We ran r2SCAN on cubic YbRh in Pm-3m, No. 221 and found that its interband contribution to ε2 at 3 eV is 7.5 and its interband contribution to ε2 at 5 eV is 9.6.
We ran r2SCAN on monoclinic Tb3ONSe2 in C2/m, No. 12 and found that its energy separation between the two highest valence bands is 0.00 eV.
When orthorhombic Hf3CuO in Cmcm, No. 63 is calculated with r2SCAN, the cell volume per atom is 15.8 Å3/atom.
We ran r2SCAN on tetragonal KLiSn in I4/mmm, No. 139 and found that its ε′(633 nm) is 7.9 and its imaginary part of the relative permittivity at 633 nm is 6.7.